HISS gives a neutral Cr vacancy (next to 8 Cr) in VCr5 (Cmmm) (24-atom cell) a density of states within about 0.4 eV of the Fermi energy of 0.453 states/eV per atom.
DFT (PBEsol) gives the (101) Co5Pt4Ni4 surface (I4/m) (10.2-Å-thick slab) a γ_surf of 2.71 J m-2.
DFT (PBEsol) predicts that HfMoSi4 (P4/mmm) has a density of states within about 0.2 eV of the Fermi energy of 0.274 states/eV per atom.
PET-MAD-S 1.6 (machine-learned potential) gives a Ga_{Zn} center in VIr2Zn (P4/mmm) (1/8 substitution) a substitution energy of -0.35 eV.
DFT (PBEsol) gives a neutral Fe_{Th} center in ThFe2Si2 (I4/mmm) (25-site supercell) a density of states within about 0.4 eV of the Fermi energy of 0.834 states/eV per atom, a spin polarization ratio near the Fermi energy of -6.31 %, a net spin magnetisation per cell of 2.798 μ_B and a largest local spin magnetic moment μ_spin of 2.920 μ_B.
SevenNet-l3i5 (machine-learned potential) gives a neutral V_{O} center (4-fold site) in antarcticite (CaH12O6Cl2) (relative to the pure elements, supercell of 42 atoms) a formation energy of 3.33 eV.
DFT (PBEsol) gives the (11-20) fcc Au surface (10.3-Å-thick slab) a γ_surf of 1.26 J m-2. In experiments on Au (Fm-3m), the mean surface energy is 1.41 J/m² (near melting point).
r²SCAN+rVV10 predicts that a two-dimensional (2D) nanosheet of HfTiS2Se2 (Pm) (2L) has an E_vac − E_VBM of 5.87 eV.